DFT results

HSE06 with spin-orbit coupling run on monoclinic AgHg4Te4I (Cm) finished: band gap with spin-orbit coupling in HSE06 = 0.59 eV, split-off energy of the valence edge in HSE06 = 0.575 eV, spin splitting at the valence edge in HSE06 = 212 meV, Rashba coefficient of the valence edge in HSE06 = 1.43 eV Å, share of the valence edge's spins on one axis in HSE06 = 94 %, overall share of the valence edge's spins on one axis in HSE06 = 90 %